Computed values

[r2SCAN on HSE06 geometries] hafnium zirconate (Pc), Mg-for-Hf substitution adjacent to a C-for-O substitution, polar orthorhombic phase, Hf and Zr in alternate (001) planes, charge +1, spin 1/2, on the O site with 2 Hf and 1 Zr at a mean 2.11 Å, about C1 symmetry, nucleus: Zr with 7 O at 2.10 to 2.30 Å, 2.98 Å from the atom with the most spin (remark: this charge is never the stable one; the isotropic part lacks core polarization; in a test radical the isotropic part was over 25% off the all-electron value): axial hyperfine parameter b of ⁹¹Zr (defined by A∥ = a + 2b) = -1.88 MHz
[HSE06] monoclinic zirconium oxide (P2₁/c), interstitial H atom adjacent to a Cl-for-O substitution, charge -1, spin 1/2, on the O site with 3 Zr at a mean 2.09 Å, about C1 symmetry, nucleus: Zr with 6 O at 2.04 to 2.38 Å, 1 H at 2.11 Å and 1 Cl at 2.73 Å, 3.56 Å from the atom with the most spin (remark: hardly checked against measurements for such a metal; the orbital term is left out, and may be large; the isotropic part lacks core polarization): axial hyperfine parameter b of ⁹¹Zr (defined by A∥ = a + 2b) = 0.61 MHz